Calculated properties

Ti$_6$MoCo (I4/mmm) by r2SCAN -> Drude plasma energy ħΩ_p 2.99 eV, root-mean-square Fermi velocity 2.32 ×10⁵ m/s, electrical resistivity times electron MFP 14.0 ×10⁻¹⁶ Ω m², minimum plasma frequency 2.19 eV, largest intraband plasma frequency 3.32 eV, ρ × λ (best axis) 11.5 ×10⁻¹⁶ Ω m²
zincospiroffite (Zn$_2$Te$_3$O$_8$) by r2SCAN -> Bader partial charge averaged over Zn sites 1.41 e, Bader partial charge averaged over Te sites 2.37 e, Bader partial charge averaged over O sites -1.24 e
In$_4$As$_3$Te (I-42m) by r2SCAN+rVV10 -> band center ε_4p − E$_F$ of occupied As states -4.06 eV, Te 5s orbital occupancy per atom 1.7, band center ε_5s − E$_F$ of occupied Te states -12.70 eV, Te 5p orbital occupancy per atom 4.3, band center ε_5p − E$_F$ of occupied Te states -4.24 eV
SrMg$_2$Sb$_2$ (P-3m1) by r2SCAN+rVV10 shifted to the HSE06 gap -> long-wavelength refractive index 2.96, optical permittivity ε$_{opt}$ 8.78, refractive index at 589 nm 3.53, Δn(λ → ∞) 0.034, refractive-index anisotropy at 589 nm 0.060, optical absorption edge at 1 μm⁻¹ (direct transitions only) 2.39 eV